* KTlPdBr₄ (Pmmm, #47): r2SCAN+rVV10 average Bader volume of K 21.1 Å³, average Bader volume of Tl 30.6 Å³, average Bader volume of Pd 22.8 Å³, average Bader volume of Br 35.6 Å³
* ErPSe₄ (P1̄, #2): r2SCAN+rVV10 average Bader volume of Er 15.8 Å³, average Bader volume of P 14.5 Å³, average Bader volume of Se 32.2 Å³
* C₁₂H₆O₄S₄ (P2₁/c, #14): r2SCAN+rVV10 average Bader volume of C 11.3 Å³, average Bader volume of H 5.9 Å³, average Bader volume of O 18.7 Å³, average Bader volume of S 15.5 Å³
* Fr₂ZrSe₃ (Cmcm, #63): r2SCAN+rVV10 average Bader volume of Fr 44.7 Å³, average Bader volume of Zr 14.9 Å³, average Bader volume of Se 41.6 Å³
* NaAc₂USe₆ (R3, #146): r2SCAN+rVV10 average Bader volume of Na 9.0 Å³, average Bader volume of Ac 27.7 Å³, average Bader volume of U 19.4 Å³, average Bader volume of Se 37.7 Å³
* NiMn₂Se₅ (Cmcm, #63): r2SCAN+rVV10 average Bader volume of Ni 11.9 Å³, average Bader volume of Mn 10.2 Å³, average Bader volume of Se 26.8 Å³
* Ag2Nb3TeSe6 (Amm2): r²SCAN average Bader volume of Ag 23.4 Å³, average Bader volume of Nb 14.2 Å³, average Bader volume of Te 33.5 Å³, average Bader volume of Se 24.3 Å³
* Sr₂Pd₂Zn₃ (C2/m, #12): r²SCAN average Bader volume of Sr 20.5 Å³, average Bader volume of Pd 25.2 Å³, average Bader volume of Zn 20.4 Å³
* Ba₂Pt₅Si (I4mm, #107): r²SCAN average Bader volume of Ba 24.9 Å³, average Bader volume of Pt 24.7 Å³, average Bader volume of Si 9.0 Å³
* V5Cr5Ge6 (Cm): r²SCAN average Bader volume of V 11.3 Å³, average Bader volume of Cr 12.0 Å³, average Bader volume of Ge 18.4 Å³
* Mn₃RhPd₁₂ (P4/mmm, #123): r²SCAN average Bader volume of Mn 10.8 Å³, average Bader volume of Rh 14.8 Å³, average Bader volume of Pd 15.8 Å³
* Na₆IF₁₂ (R3̄, #148): r²SCAN average Bader volume of Na 8.6 Å³, average Bader volume of I 10.5 Å³, average Bader volume of F 18.0 Å³